Computed values

rev-vdW-DF2 run on POF3 adsorbed on Mo(110) finished: d(O_ads–Mo_surf), shortest = 2.09 Å, d(P_ads–Mo_surf), shortest = 2.40 Å, d(F_ads–Mo_surf), shortest = 2.26 Å, d(O–P) in the adsorbate = 1.68 Å, maximum P-F bond length within the adsorbate = 1.83 Å